Simulation summary

optB88-vdW//rev-vdW-DF2 run on the reaction RuO4* → RuO3* + O* on Ru(10-11) (remark: the same calculation in rev-vdW-DF2 missed its lab check; it probably has a faster way to split) finished: Ea from the adsorbed reactant = 0.14 eV, ETS relative to the gas-phase reactant = -6.06 eV
optB88-vdW//rev-vdW-DF2 run on H transfer to the surface, SiHOC(CH3)(CHC(CH3)(O))* → SiOC(CH3)(CHC(CH3)(O))* + H*, on Mo(110) (remark: the same calculation in rev-vdW-DF2 missed its lab check) finished: Ea from the adsorbed reactant = 0.39 eV